DFT results

formula & system & theory & shortest N–Ir distance between the molecule and the surface (N in the molecule, Ir in the surface) [Å] & maximum Si-N bond elongation upon adsorption [%] & adsorbate net charge from Bader analysis [e] \\
\hline
bare (111) face of iridium & (dimethylamino)trimethylsilane adsorbed, cell footprint 1.02 nm² & r²SCAN+rVV10 & 2.31 & 6 & 0.18 \\